First-principles data

Ni (nickel) (Fm-3m), N_{i}, FM, most stable site, N with 6 Ni neighbors, N chemical potential from NH3/H2 by PBEsol on rescaled RPBE geometries (remark: the same calculation in RPBE missed its lab check on heats of solution) => solution energy (without zero-point energy) 1.66 eV, solution energy (with zero-point energy from RPBE) 1.25 eV
non-crystalline SiOCN with 11 atom % H (represented by Si40O40N18C10H14), one HF molecule, lowest-energy solute site in one amorphous cell, centred 1.73 Å from the nearest atom of the solute-free host, minimum solute–host separation r(H–N) = 1.68 Å by rev-vdW-DF2 on r2SCAN+rVV10 geometries (remark: not checked against measurements; the glass is a bond-switching model; for the intact gas, which may also react with the glass) => solution energy (from the free gas, negative if bound) -0.58 eV
borosilicate glass with four B for every 15 Si, containing one interstitial Al atom, q = +3 e, Fermi level in mid-gap, arithmetic mean over the global-minimum sites of the cells by HSE06 on r2SCAN geometries (remark: not checked against measurements; the glass is a bond-switching model) => solution energy (against a free Al atom) 0.53 eV
organosilicate glass (SiCOH) with CH3/Si = 1/3 (Si30C10O55H30 model), one Cl2 molecule, lowest-energy solute site in one amorphous cell, centred 2.39 Å from the nearest atom of the solute-free host, minimum solute–host separation r(Cl–H) = 2.69 Å by r2SCAN+rVV10 (remark: not checked against measurements; the glass is a bond-switching model) => solution energy (from the free gas, negative if bound) -0.49 eV, zero-point correction to the solution energy 0.02 eV
amorphous sp²-bonded BN, one HF molecule, at one cell's lowest site, centred 2.47 Å from the nearest atom of the undisturbed glass, closest contact H to N 1.52 Å by rev-vdW-DF2 on r2SCAN+rVV10 geometries (remark: not checked against measurements; the glass is a bond-switching model; for the intact gas, which may also react with the glass) => solution energy (from the free gas, negative if bound) -0.56 eV
Al1 N2 Ti1 (I4_1/amd), Mn_{N}, chemically ordered alloy by r²SCAN (remark: not checked against measurements) => solution energy (against bulk Mn and N2) 9.27 eV
one Li atom incorporated in the a-SiC:H network with 42% H, q = +1 e, Fermi level in mid-gap, arithmetic mean over the global-minimum sites of the cells by HSE06 on r2SCAN geometries (remark: not checked against measurements; the glass is a bond-switching model; the glass settled further in some cells) => solution energy (against a free Li atom) -1.52 eV
hydrogenated amorphous carbon with 36 atomic percent hydrogen (simulated as C96H54), one He atom, lowest-energy solute site in one amorphous cell, centred 2.48 Å from the nearest atom of the solute-free host, minimum solute–host separation r(He–H) = 2.50 Å by PBE0-D3(BJ) on r2SCAN+rVV10 geometries (remark: not checked against measurements; the glass is a bond-switching model) => solution energy (from the free gas, negative if bound) -0.02 eV